Computed values

lead-doped HfO2 in the polar Pca2_1 phase, Pb on 9.38% of cation sites with compensating V_O on 4.69% of O sites (stress-free, one quasi-random Hf29Pb3O61 cell, single domain, axis 1 the long one and 3 along the polarization as counted from fluorite) was studied in r2SCAN (remark: not checked against measurements), where its piezoelectric constant d33 equals -1.6 pm/V, its piezoelectric constant d31 equals -6.2 pm/V, its piezoelectric constant d32 equals -4.2 pm/V, its piezoelectric constant d15 equals -6.5 pm/V, its piezoelectric constant d24 equals 5.6 pm/V and its piezoelectric constant d33,f of a clamped film (along c) equals -4.30 pm/V.
Within r²SCAN+rVV10//rev-vdW-DF2, layer of N adatoms on the Si-terminated (10-12) surface of TaSi2 (1.53 nm² cell) (remark: not checked against measurements) is found to have a mean formation energy per adsorbate (0.7 per nm², against N2(g)) of -1.43 eV and a mean formation energy per adsorbate (2.0 per nm², against N2(g)) of -1.38 eV.
Within transition-state theory on rev-vdW-DF2//r²SCAN+rVV10, the reaction Hf(NMe2)4 → C8H23HfN4* + H* (by C-H scission; Hf(NMe2)4 = tetrakis(dimethylamido)hafnium) at a full inhibitor layer of butylamine (bound by BuNH2 → C4H10N* + ½ H2; 6.1 per nm²) on Cu(111) (clean surface) (1.48 nm² cell, gas at 10 Pa) (remark: not checked against measurements; a surface atom is drawn up, over an unknown barrier; from a constrained structure, not a true saddle; with estimated vibrations) is found to have a log10 of the rate constant of the reaction from the adsorbed state in s⁻¹ (250 °C) of -32.9.
Within r²SCAN+rVV10, single Mn atom on free-standing ML 1H-MoTe2 with one empty Te column (remark: not checked against measurements; assumes that the spin changes freely; leaving the opening costs more) is found to have a barrier to pass through the sheet from its deepest site of 1.01 eV.
Within rev-vdW-DF2, the reaction Ru(tmm)(CO)3* → Ru(CO)3* + tmm* on Ru(0001) precovered with 10.1 H per nm² (1.59 nm² cell, tmm: trimethylenemethane) (remark: this method missed its lab check on clean surfaces' barriers; the search may have missed a lower arrangement of the layer; DFT didn't follow the whole path) is found to have an energy of the transition state relative to the gas-phase reactant of -2.28 eV.
Within PBEsol on HSE06 geometries, a defect pair of the H interstitial and substitutional C on the O site in monoclinic hafnium oxide [#14] (charge 0, spin 1/2, on the O site with 3 Hf at a mean 2.08 Å, about C1 symmetry, nucleus: Hf with 6 O at 2.03 to 2.27 Å and 1 C at 2.30 Å, 2.3 Å from the atom with the most spin) (remark: this charge is never the stable one; the isotropic part lacks core polarization) is found to have an isotropic ¹⁷⁷Hf hyperfine coupling a of 50.6 MHz and an axial ¹⁷⁷Hf hyperfine coupling b (A∥ = a + 2b) of 5.73 MHz.
Within rev-vdW-DF2//r²SCAN+rVV10, the etch step (*O)3Si(CH3) + HF(g) → (*O)2SiF(CH3) + *OH (HF breaking the Si-O back bond) on amorphous SiO2 with 4.1 Si-CH3 per nm² (at the Si that starts bonded to O at 1.62, O at 1.64, O at 1.67 and C at 1.85 Å, whose 1.62 Å bond breaks, 1.45 nm² cell) (remark: not checked against measurements; may include the release of crowding strain; one patch of a glass that a learned potential made; one site of one small amorphous model) is found to have a reaction energy (from the separated reactants to the product) of -0.15 eV.
Within LAK on r²SCAN geometries, a Ga atom (bonded to 3 O and 1 H; to 4 O without the defect; 1.73 Å from the defect) at an O vacancy holding one H (charge -1; as H on metal; the missing O was bonded to 1 In and 2 Ga; nearest metals Ga at 1.7 Å, Ga at 1.8 Å, In at 2.5 Å, Ga at 3.4 Å and Zn at 3.4 Å) in melt-quenched amorphous InGaZnO4 (quench rate 270 K/ps) (remark: such values missed their lab check; a learned potential made the glass; metals trap two of the electrons, and in HSE06 such forms are almost never as stable as charge +1; includes a lasting rearrangement of the glass) is found to have a quadrupole coupling C_Q of ⁷¹Ga of 28.6 MHz.
Within HSE06 on r²SCAN geometries, an O atom (neighbours Ga at 1.84 Å (which has 4 O), Ga at 1.90 Å (5 O), Ga at 2.16 Å (4 O), Ga at 2.25 Å (5 O); 2.34 Å from the defect) at an O vacancy (charge +1; the missing O was bonded to 1 In, 2 Ga and 1 Zn; nearest metals Ga at 1.8 Å, Ga at 2.3 Å, In at 2.3 Å, Zn at 2.8 Å and Ga at 3.4 Å) in amorphous In-Ga-Zn oxide (In:Ga:Zn = 2:3:1) (remark: not checked against measurements; a learned potential made the glass; this form is never the stable one in HSE06) is found to have an isotropic ¹⁷O hyperfine coupling of -49.2 MHz, a principal ¹⁷O hyperfine value (smallest in size) of -40.1 MHz, a principal ¹⁷O hyperfine value (middle in size) of -40.5 MHz and a principal ¹⁷O hyperfine value (largest in size) of -67.1 MHz.
Within r²SCAN+rVV10, the reaction [C2H3O2]* + Ru(EtCp)(dmpd) → dmpd* + [C2H3O2]Ru(EtCp) (Ru(EtCp)(dmpd) = (2,4-dimethylpentadienyl)(ethylcyclopentadienyl)ruthenium) at a full inhibitor layer of acetic acid (bound by AcOH + NH2* → C2H3O2* + NH3; 4.3 per nm²), less one molecule per cell, on a-Si3N4 with an areal density of 4.3 per nm² for NH2 and 4.3 per nm² for NH (1.16 nm² cell) (remark: not checked against measurements; from a constrained structure, not a true saddle; its edge-sharing tetrahedra may be unusually reactive; one patch of a glass that a learned potential made; the slab has a lower form) is found to have a transition-state energy (relative to the separated reactants) of 4.01 eV and an activation barrier (from the adsorbed state) of 5.02 eV.
the gas-phase dissociative electron attachment e⁻ + GeMeF3 → GeF3⁻ + CH3 was studied in PBE0-D3(BJ)//ωB97X-D3(BJ) (remark: not checked against measurements), where its thermochemical threshold energy at 0 K equals -0.08 eV.
Within ωB97X-D3(BJ), gaseous (CF3)2CO (name: hexafluoroacetone) is found to have a Hirshfeld charge on each F atom of -0.06 e, a least positive Hirshfeld charge on one C atom of 0.10 e, a most positive Hirshfeld charge on one C atom of 0.21 e and a Hirshfeld charge on the O atom of -0.16 e.
the gas-phase dissociative ionization e⁻ + MoOF → MoF + O⁺ + 2 e⁻ was studied in ωB97M-V//ωB97X-D3(BJ) (remark: not checked against measurements), where its thermochemical threshold energy at 0 K equals 20.11 eV.
A C atom (bonded to H and 2 C, and to W of the surface; C-C 1.44 to 1.46 Å, C-surface W 2.51 Å) of intact adsorbed pyridine on bare W(110) slab (coverage 0.88 per nm²) was studied in r²SCAN ΔSCF on r²SCAN+rVV10 geometries (remark: not checked against measurements), where its core-level C 1s binding-energy shift (relative to C bonded to H and 2 C in gaseous pyridine, 1.39 and 1.39 Å from its heavy neighbours, after adding the adsorbate-free surface's work function) equals -1.55 eV, its initial-state part of the C 1s shift (relative to C bonded to H and 2 C in gaseous pyridine, 1.39 and 1.39 Å from its heavy neighbours, after adding the adsorbate-free surface's work function) equals 1.57 eV and its final-state (screening) part of the C 1s shift (relative to C bonded to H and 2 C in gaseous pyridine, 1.39 and 1.39 Å from its heavy neighbours, after adding the adsorbate-free surface's work function) equals -3.12 eV.
the gas-phase reaction Al(CH3)2I → Al(CH2)I + CH4 was studied in PBE0-D3(BJ) (remark: not checked against measurements), where its reaction enthalpy at 298 K equals 286.6 kJ/mol and its reaction entropy at 298 K and 1 bar equals 127 J/(mol K).
A Ga atom (neighbours O at 1.91, 1.94, 1.94, 2.00 and 2.08 Å; nearest metal Ga at 2.84 Å; 5.34 Å from the defect) at interstitial H (charge 0; as a hydroxyl; nearest metals Ga at 2.2 Å, Ga at 2.6 Å, Ga at 2.7 Å, Ga at 2.7 Å and Ga at 2.7 Å) in glassy Ga2O3 was studied in HSE06 on r²SCAN geometries (remark: a learned potential made the glass; this form is never the stable one in HSE06), where its net s spin on the atom (in its PAW sphere) equals 0.004 electrons, its net p spin on the atom (in its PAW sphere) equals 0.003 electrons and its net d spin on the atom (in its PAW sphere) equals 0.001 electrons.
the conversion of NH3* + O* to NH2* + OH* on the Si termination of C49-TiSi2(021) (cell axes a < c < b) was studied in RPBE//rev-vdW-DF2 (remark: not checked against measurements), where its reaction energy (each species adsorbed separately) equals -0.61 eV.
the gas-phase reaction SOCl2 → SCl2 + O was studied in PBE0-D3(BJ), where its S-O distance to the leaving ligand in the reactant equals 1.435 Å, its total Wiberg-Mayer bond order to the leaving ligand equals 1.39, its relaxed force constant of the bond that breaks equals 1048 N/m, its Bader charge on the leaving ligand in the reactant equals -1.23 e and its electronic dissociation energy to unrelaxed fragments equals 444 kJ/mol.
The band of the bend of SiH bonded to two Cl and Ge (the lower in wavenumber of 2 such; one mode per cell) at the reacting site after the step SiH2Cl2(g) → SiHCl2* + H* (at neighbouring atoms of two dimers in one row (bare Ge and bare Ge)) on clean (2 × 1) Si(001) surface (2.4 nm² cell) was studied in rev-vdW-DF2 (remark: not checked against measurements; the product may have lower forms), where its infrared intensity (per cell, field normal to the surface) equals 59 km/mol.
a bilayer of MoSSe (Se-Mo-S from the bottom) on MoSSe (S-Mo-Se from the bottom) sliding from AbA BaB to AbA CbC stacking (sites lettered from the bottom, anions in capitals) was studied in rev-vdW-DF2 (remark: not checked against measurements; sensitive to the choice of valence shells), where its interlayer binding energy (in AbA BaB stacking) equals 23.10 meV/Å², its sliding barrier (out of AbA BaB stacking) equals 30.97 meV per unit cell, its sliding barrier per area (out of AbA BaB stacking) equals 3.432 meV/Å², its sliding barrier (out of AbA CbC stacking) equals 2.15 meV per unit cell and its peak interlayer shear stress (out of AbA BaB stacking) equals 691 MPa.
an isolated In⁰–Os⁰ atom pair (lowest electronic state found, relative to the separate atoms) was studied in scalar-relativistic MP2 (remark: not checked against measurements; lacks spin-orbit coupling, which matters here), where its interaction energy (2.2 Å apart) equals -0.590 eV and its interaction energy (2.4 Å apart) equals -1.630 eV.
A Si atom (in Br3Si; bonded to 3 Br, and to O of the surface) of reacted SiBr4 (split into Br3HOSi (with OH from the slab, with no bond to the surface) and Br (on Al)) on non-crystalline Al2O3 carrying 7.2 OH per nm² of surface (coverage 0.90 per nm²) was studied in r²SCAN on r²SCAN+rVV10 geometries (remark: one small patch, and a learned potential made the glass; the surface is metastable, as it has a lower form; other products may be lower), where its Bader charge of Si (ground state) equals 2.80 e, its Bader charge of Si (with the core hole, counting its charge) equals 1.92 e and its adsorbate's gain of Bader electrons with the core hole (which overstates the charge transfer) equals 0.26.
the oxidative addition Rh(CH2CHCH2)(CO)(g) + H2O(g) → RhH(CH2CHCH2)(OH)(CO)(g) was studied in transition-state theory with Eckart tunneling on ωB97M-V//ωB97X-D3(BJ) (remark: this method missed its lab check on rates; may be far slower at low pressure), where its log10 of the rate constant in cm³ molecule⁻¹ s⁻¹ (100 °C, high-pressure limit) equals -21.0, its log10 of the rate constant in cm³ molecule⁻¹ s⁻¹ (200 °C, high-pressure limit) equals -19.5, its log10 of the rate constant in cm³ molecule⁻¹ s⁻¹ (300 °C, high-pressure limit) equals -18.5 and its log10 of the rate constant in cm³ molecule⁻¹ s⁻¹ (400 °C, high-pressure limit) equals -17.7.
a Pca2_1 ZrO2 (111) slab in vacuum (5 cation layers) (polar axis c, with 1 H2O taken up on each face per 46 Å² cell) was studied in r²SCAN+rVV10 (remark: this method missed its lab check; includes the effect of the field from its faces' net charge; it may have no barrier to the lower form; only metastable), where its energy change from the bare film (per H2O taken up, negative if favorable) equals -1.669 eV.
outward diffusion of O at the Al/Sc-terminated Al3Sc(111) surface (the most weakly bound atom of an adsorbed layer of 10.3 O atoms/nm² (9 per cell), with the others left on the surface, from its most stable site up to 2.15 Å deep to that on the surface) was studied in BEEF-vdW + harmonic transition-state theory on rescaled rev-vdW-DF2 geometries and vibrations (remark: not checked against measurements; the layer reconstructs the surface, and other reconstructions may be lower), where its log10 of the rate constant in s⁻¹ (200 °C) equals -4.6, its log10 of the rate constant in s⁻¹ (300 °C) equals -1.5 and its log10 of the rate constant in s⁻¹ (400 °C) equals 0.7.
Within harmonic transition-state theory on r²SCAN+rVV10//rev-vdW-DF2, the reaction Ni(EtCp)2* → Ni(cyclo[C(CHCH3)CHCHCHCH])(EtCp)* + H* on Ni-terminated δ-Ni2Si(100) (axes b < a < c) (remark: the same calculation in rev-vdW-DF2 missed its lab check on barriers) is found to have a log10 of the forward rate constant in s⁻¹ (200 °C) of 7.2, a log10 of the forward rate constant in s⁻¹ (300 °C) of 8.1, a log10 of the forward rate constant in s⁻¹ (400 °C) of 8.8, a log10 of the backward rate constant in s⁻¹ (300 °C, per site at unit coverages) of -15.0 and a log10 of the reaction probability per collision from the gas (300 °C) of 0.0.
Within HSE06 on r²SCAN geometries, an In atom (bonded to 5 O; 3.89 Å from the defect) at an O vacancy holding two H (charge +2; as one H on metal and a hydroxyl; the missing O was bonded to 1 In, 1 Ga and 2 Zn; nearest metals In at 1.8 Å, Zn at 2.0 Å, Zn at 2.2 Å, Ga at 2.4 Å and Zn at 3.6 Å) in amorphous In-Ga-Zn oxide (In:Ga:Zn = 2:1:1) (remark: such values missed their lab check, which had only other elements; a learned potential made the glass) is found to have a quadrupole coupling C_Q of ¹¹⁵In of 326 MHz.
O on As's site in zinc-blende GaAs [F-43m] was studied in DD-RSH-CAM (remark: a charge may not be stable; this method missed its lab check on levels), where its zero phonon line (hole capture at charge 0) equals 0.94 eV, its relaxation energy (hole capture at charge 0) equals 0.40 eV, its mean phonon energy (hole capture at charge 0) equals 20 meV, its lower bound on the Huang Rhys factor (hole capture at charge 0) equals 19.8, its classical barrier to nonradiative capture (hole capture at charge 0) equals 0.18 eV and its emission peak if radiative (hole capture at charge 0) equals 0.54 eV.
A defect pair of the H interstitial and substitutional Zn on the Al site in wurtzite aluminum nitride (charge 0, C3v symmetry, local vibrational mode: the only one, mainly a stretch of N-H) was studied in r2SCAN, where its harmonic wavenumber equals 3492 cm-1, its harmonic wavenumber (D in place of the defect's H) equals 2537 cm-1 and its harmonic wavenumber (¹⁵N in place of ¹⁴N at an N 1.01 Å from the defect's H) equals 3485 cm-1.
Within r2SCAN, an excess Zr atom in non-crystalline Ti42C17N41 (relaxed from the largest voids, mean over sites) (remark: not checked against measurements; a learned potential made the glass) is found to have a solution energy (against bulk Zr) of -1.98 eV.
A Cl atom (bonded to Al) of intact adsorbed AlMeCl2 on bare Rh(111) slab (coverage 1.01 per nm²) was studied in RPBE ΔSCF on r²SCAN+rVV10 geometries (remark: not checked against measurements), where its core-level Cl 2p3/2 binding-energy shift (relative to Cl bonded to Al in gaseous AlMeCl2, after adding the adsorbate-free surface's work function) equals -2.49 eV.
Within HISS, V_O with added H near the a-Al2O3/a-InGa3Zn2O8 interface (0.8 Å into the amorphous InGa3Zn2O8 from interface 2) (remark: one site in one model; a lower structure may be missing; the passivant doesn't stay bonded at the defect; includes a wider rearrangement of the stack; not checked against measurements) is found to have a binding energy (positive if bound) relative to a free H atom (charge +2 before and after) of 0.43 eV, a binding energy (positive if bound) relative to a free H atom (Fermi level at the VBM of amorphous InGa3Zn2O8) of 6.17 eV, a binding energy (positive if bound) relative to a free H atom (Fermi level at mid-gap of amorphous InGa3Zn2O8) of 4.27 eV and a binding energy (positive if bound) relative to a free H atom (Fermi level at the CBM of amorphous InGa3Zn2O8) of 2.36 eV.